{"compound": "wurtzite zinc oxide", "system": "N_O-Ga_Zn, charge +1, spin 1/2, about Cs symmetry, nucleus: Zn with 3 O at 1.93 to 1.94 Å and 1 N at 2.15 Å, 2.15 Å from the atom with the most spin", "method": "HSE", "quadrupole coupling eQVzz/h of ⁶⁷Zn [MHz]": 35.4, "field-gradient asymmetry η": 0.22, "net spin on the atom (in its Voronoi cell) [electrons]": 0.057, "net s spin on the atom (in its PAW sphere) [electrons]": -0.005, "net p spin on the atom (in its PAW sphere) [electrons]": 0.023, "net d spin on the atom (in its PAW sphere) [electrons]": 0.035}